{"compound": "Ag2Zn8Ga", "space_group": "C2/m", "system": "(001) surface, 19.0 Å film", "method": "optPBE-vdW", "work function [eV]": 4.34}
{"compound": "SrN(010)", "space_group": "C2/m, no. 12", "system": "9.3 Å thick film", "method": "optB88-vdW", "work function [eV]": 1.28}
{"compound": "Ag4Cu3Al", "space_group": "R3m", "system": "(11-20) surface, 7.0 Å film", "method": "SG4", "work function [eV]": 4.16}
{"compound": "Ti4SbN2S(11-20)", "space_group": "P-6m2, no. 187", "system": "4.8 Å thick film", "method": "HSE", "work function [eV]": 3.77}
{"compound": "Ba4Bi2O(100)", "space_group": "I4mm, no. 107", "system": "13.0 Å thick film", "method": "GGA-PBEsol", "work function [eV]": 2.63}
{"compound": "Co4Pt2Cu(11-20)", "space_group": "R-3m, no. 166", "system": "5.2 Å thick film", "method": "optB88-vdW", "work function [eV]": 4.55}
{"compound": "Sc3Pd2In3(10-10)", "space_group": "P-62m, no. 189", "system": "12.8 Å thick film", "method": "r²SCAN", "work function [eV]": 3.62}
{"compound": "RuCoCu", "system": "slab model of the (10-10) surface, thickness ≈ 9 Å, Pt substituted for the outermost Cu", "method": "HISS", "remark": "doubtful", "work function [eV]": 4.64}
{"compound": "Ca2RhN2(001)", "space_group": "I4/mmm, no. 139", "system": "18.4 Å thick film", "method": "HSE", "work function [eV]": 2.40}
{"compound": "ZrS", "system": "(100) film, about 9 Å thick, with Se for the outermost S", "method": "r²SCAN", "work function [eV]": 3.40}
{"compound": "Mg3HfNi4(110)", "space_group": "P4/mmm, no. 123", "system": "6.5 Å thick film", "method": "HSE", "work function [eV]": 4.07}
{"compound": "MgSnP", "system": "(10-11) film, about 8 Å thick (on the ordered crystal's own axes), with Ge for the outermost Sn", "method": "SCAN+rVV10", "work function [eV]": 4.27}
{"compound": "PdAuIn4(101)", "space_group": "P4/mmm, no. 123", "system": "7.4 Å thick film", "method": "GGA-PBEsol", "work function [eV]": 4.14}
{"compound": "Pt2Ni3Al5", "space_group": "P4/mmm", "system": "(110) surface, 6.3 Å film", "method": "HSE", "work function [eV]": 4.87}
{"compound": "MnFe4Ni(010)", "space_group": "Amm2, no. 38", "system": "4.2 Å thick film", "method": "r²SCAN", "remark": "doubtful", "work function [eV]": 3.87}
{"compound": "SrCd2(110)", "space_group": "Imma, no. 74", "system": "8.5 Å thick film", "method": "r²SCAN", "work function [eV]": 3.04}
{"compound": "Ca2Ni2Zn", "space_group": "Immm", "system": "(100) surface, 6.1 Å film", "method": "rev-vdW-DF2", "work function [eV]": 3.47}
{"compound": "Ni3GeTe2", "space_group": "P63/mmc, no. 194", "system": "two-dimensional crystal, 1 layer thick", "method": "HSE06+D3(BJ)", "work function [eV]": 4.53}
{"compound": "Mg8LaSb6", "space_group": "R-3", "system": "(10-11) surface, 13.3 Å film", "method": "LDA", "work function [eV]": 4.07}
{"compound": "TiCo3", "system": "(0001) film, about 8 Å thick, with Ta for the outermost Ti", "method": "BEEF-vdW", "work function [eV]": 5.12}
{"compound": "LaIrAs2", "space_group": "R-3m", "system": "(11-20) surface, 8.1 Å film", "method": "r²SCAN", "work function [eV]": 3.84}
{"compound": "CaRhSi(100)", "space_group": "P4/nmm, no. 129", "system": "14.3 Å thick film", "method": "LDA", "work function [eV]": 3.68}
{"compound": "Sc3RhAl3Sn2", "system": "slab model of the (10-10) surface, film thickness ~12 Å, plane indexed on the ordered lattice", "method": "GGA-PBEsol", "work function [eV]": 3.72}
{"compound": "ScAuSn", "system": "slab model of the (10-10) surface, film thickness ~8 Å, plane indexed on the ordered lattice", "method": "HSE", "work function [eV]": 4.48}
{"compound": "Mg5Sn2", "space_group": "Ibam", "system": "(110) surface, 13.1 Å film", "method": "GGA-PBEsol", "work function [eV]": 3.56}
{"compound": "Ti2SiAsTe2", "system": "two-dimensional crystal", "method": "r²SCAN", "work function [eV]": 4.82}
{"compound": "Ni4Au3(100)", "space_group": "I4/mmm, no. 139", "system": "4.1 Å thick film", "method": "BEEF-vdW", "work function [eV]": 4.83}
{"compound": "Mg2NbPd3", "space_group": "P4/mmm", "system": "(101) surface, 8.5 Å film", "method": "HSE", "work function [eV]": 3.79}
{"compound": "TaRu2(001)", "space_group": "I41/amd, no. 141", "system": "6.0 Å thick film", "method": "HSE", "work function [eV]": 5.09}
{"compound": "TaW6", "system": "slab model of the (10-10) surface, ≈10-Å-thick layer, film plane {541} in the underlying cubic frame, outermost W exchanged for Nb", "method": "r²SCAN", "work function [eV]": 4.24}
{"compound": "MnBiO4", "space_group": "Cmmm", "system": "(010) surface, 13.5 Å film", "method": "r2SCAN+rVV10", "work function [eV]": 6.06}
{"compound": "MoPt4", "space_group": "I4/m", "system": "(100) surface, 15.5 Å film", "method": "GAM", "work function [eV]": 5.01}